{"formula": "rhombohedral BaBiO3", "sg": "R-3, rhombohedral", "case": "uniaxial strain ε = +1.6% along [0001]", "xc": "PET-OMat-S (machine-learned potential)", "lowest optical phonon at the zone centre (negative if imaginary) [cm⁻¹]": -64.03}
{"formula": "rhombohedral TaW4", "sg": "R-3m, rhombohedral", "case": "ε_biax = +2% in the (11-20) plane", "xc": "PET-OMAD-S (machine-learned potential)", "lowest optical phonon at the zone centre (negative if imaginary) [cm⁻¹]": 144.5}
{"formula": "orthorhombic CsRbAuBi", "sg": "Ama2, orthorhombic", "xc": "PET-OMAD-S (machine-learned potential)", "lowest optical phonon at the zone centre (negative if imaginary) [cm⁻¹]": 26.22}
{"formula": "rhombohedral InGa5BAs7", "sg": "R3m, rhombohedral", "case": "uniaxial strain ε = +1.5% along [0001]", "xc": "PET-OMAD-S+D3(BJ) (machine-learned potential)", "lowest optical phonon at the zone centre (negative if imaginary) [cm⁻¹]": 28.20}
{"formula": "monoclinic In2Se", "sg": "C2/m, monoclinic", "xc": "PET-OMat-S (machine-learned potential)", "lowest optical phonon at the zone centre (negative if imaginary) [cm⁻¹]": 24.48}
{"formula": "rhombohedral Ba2SrB2O6", "sg": "R-3m, rhombohedral", "xc": "GGA-PBEsol", "lowest optical phonon at the zone centre (negative if imaginary) [cm⁻¹]": 88.00, "mean electronic relative permittivity": 3.410, "mean lattice thermal conductivity at 300 K [W/(m K)]": 1.635, "lattice thermal conductivity along the c axis at 300 K [W/(m K)]": 1.744, "mean lattice thermal conductivity at 300 K with a single isotope of each element [W/(m K)]": 1.644, "long-wavelength refractive index (mean over directions)": 1.847}
{"formula": "rhombohedral Ag3AuSe2", "sg": "R-3c, rhombohedral", "case": "using the Na3AuSe2 cell parameters", "xc": "GGA-PBEsol", "lowest optical phonon at the zone centre (negative if imaginary) [cm⁻¹]": -32.95}
{"formula": "TiCuZnGa", "sg": "Pmmm", "xc": "PET-OMat-S (machine-learned potential)", "lowest optical phonon at the zone centre (negative if imaginary) [cm⁻¹]": 116.8}
{"formula": "trigonal CaSc2Te3", "sg": "P-3m1, trigonal", "xc": "SevenNet-l3i5 (machine-learned potential)", "lowest optical phonon at the zone centre (negative if imaginary) [cm⁻¹]": 65.89}
{"formula": "rhombohedral RuCuAl4", "sg": "R-3m, rhombohedral", "xc": "HSE", "lowest optical phonon at the zone centre (negative if imaginary) [cm⁻¹]": 95.01}
{"formula": "cubic LiPF6", "sg": "Fm-3m, cubic", "xc": "PET-MAD-S 1.6 (machine-learned potential)", "lowest optical phonon at the zone centre (negative if imaginary) [cm⁻¹]": -71.43}
{"formula": "TaNbAl6", "sg": "P4/mmm", "case": "on the lattice of TaNbW6", "xc": "HISS", "lowest optical phonon at the zone centre (negative if imaginary) [cm⁻¹]": -188.6}
{"formula": "orthorhombic V4WFe", "sg": "Cmmm, orthorhombic", "xc": "r²SCAN", "lowest optical phonon at the zone centre (negative if imaginary) [cm⁻¹]": 179.0}
{"formula": "tetragonal ScNbMoGa", "sg": "P4mm, tetragonal", "xc": "r²SCAN", "lowest optical phonon at the zone centre (negative if imaginary) [cm⁻¹]": 119.8}
{"formula": "Ca2MnO3", "sg": "P-3m1", "xc": "GGA-PBEsol", "lowest optical phonon at the zone centre (negative if imaginary) [cm⁻¹]": 83.07}
{"formula": "rhombohedral ZnSnF6", "sg": "R-3, rhombohedral", "xc": "r²SCAN", "lowest optical phonon at the zone centre (negative if imaginary) [cm⁻¹]": 121.5, "mean electronic relative permittivity": 2.254, "long-wavelength refractive index (mean over directions)": 1.501, "birefringence (extraordinary less ordinary index)": 0.013}
{"formula": "orthorhombic Sc2HfO2", "sg": "Immm, orthorhombic", "xc": "GGA-PBEsol", "lowest optical phonon at the zone centre (negative if imaginary) [cm⁻¹]": 126.2}
{"formula": "tetragonal Ga4Pb", "sg": "I4/m, tetragonal", "case": "using the Al4Pb cell parameters", "xc": "optB88-vdW", "remark": "doubtful: the pseudopotential, basis or grid may have caused an error", "lowest optical phonon at the zone centre (negative if imaginary) [cm⁻¹]": 70.63}
{"formula": "MgCd4Se5", "sg": "R3m", "case": "+2.4% biaxial strain in the (0001) plane", "xc": "PET-OMAD-S (machine-learned potential)", "lowest optical phonon at the zone centre (negative if imaginary) [cm⁻¹]": 24.99}
{"formula": "tetragonal EuCoGe3", "sg": "I4mm, tetragonal", "xc": "GGA-PBEsol", "lowest optical phonon at the zone centre (negative if imaginary) [cm⁻¹]": 99.04}
{"formula": "orthorhombic LaTaN2O", "sg": "Fmm2, orthorhombic", "xc": "MACE-MPA-0 (machine-learned potential)", "lowest optical phonon at the zone centre (negative if imaginary) [cm⁻¹]": -66.88}
{"formula": "orthorhombic ZnGaNO", "sg": "Pca21, orthorhombic", "xc": "GGA-PBEsol", "lowest optical phonon at the zone centre (negative if imaginary) [cm⁻¹]": 105.9}
{"formula": "rhombohedral HfW2N3", "sg": "R32, rhombohedral", "xc": "GGA-PBEsol", "lowest optical phonon at the zone centre (negative if imaginary) [cm⁻¹]": 130.1, "resistivity from phonons at 300 K (in the basal plane) [μΩ cm]": 31.70, "resistivity from phonons at 300 K (along c) [μΩ cm]": 46.91, "electron-phonon coupling constant λ": 0.568, "electrons' mean free path at 300 K [nm]": 4.138}
{"formula": "monoclinic K4AuBr2Cl", "sg": "P2/m, monoclinic", "case": "using the Rb4AuBr2Cl cell parameters", "xc": "GGA-PBEsol", "lowest optical phonon at the zone centre (negative if imaginary) [cm⁻¹]": 34.11, "mean electronic relative permittivity": 2.692, "long-wavelength refractive index (mean over directions)": 1.641}
{"formula": "2H-SnS2", "sg": "P-3m1", "case": "+1.6% biaxial strain in the (10-10) plane", "xc": "BEEF-vdW", "lowest optical phonon at the zone centre (negative if imaginary) [cm⁻¹]": 179.6}
{"formula": "orthorhombic Li2Ga", "sg": "Cmcm, orthorhombic", "case": "uniaxial strain ε = -2% along [010]", "xc": "HSE", "lowest optical phonon at the zone centre (negative if imaginary) [cm⁻¹]": 72.92}
{"formula": "PdAl2Se4", "sg": "P-42m", "xc": "GGA-PBEsol", "lowest optical phonon at the zone centre (negative if imaginary) [cm⁻¹]": 57.10}
{"formula": "rhombohedral SnTe", "sg": "R-3m, rhombohedral", "xc": "r2SCAN+rVV10", "lowest optical phonon at the zone centre (negative if imaginary) [cm⁻¹]": 51.64}
{"formula": "monoclinic SnSi7", "sg": "Cm, monoclinic", "case": "ε_biax = +1.6% in the (001) plane", "xc": "PET-OMat-S (machine-learned potential)", "lowest optical phonon at the zone centre (negative if imaginary) [cm⁻¹]": 75.25}
{"formula": "orthorhombic Al5N2Sb3", "sg": "Imm2, orthorhombic", "xc": "HSE", "lowest optical phonon at the zone centre (negative if imaginary) [cm⁻¹]": 66.66}
{"formula": "orthorhombic Cs2KNaOI2", "sg": "Immm, orthorhombic", "case": "ε_biax = -2.4% in the (001) plane", "xc": "GGA-PBEsol", "lowest optical phonon at the zone centre (negative if imaginary) [cm⁻¹]": 25.31, "mean electronic relative permittivity": 3.359, "long-wavelength refractive index (mean over directions)": 1.833}
{"formula": "cubic KTaO3", "sg": "Pm-3m, cubic", "case": "under +1.8% shear between [001] and [110]", "xc": "GGA-PBEsol", "remark": "doubtful: two programs disagree under PBEsol", "lowest optical phonon at the zone centre (negative if imaginary) [cm⁻¹]": 36.36}